| formula | space group | theory | remark | formation energy referenced to the Pm phases of SnGe3Se3Te and SnGe3S3Te [meV/atom] |
|---|---|---|---|---|
| SnGe3Se2STe | Pm, No. 6 | HSE06 hybrid DFT | doubtful: it includes the strain energy of another functional's geometry | 5.508 |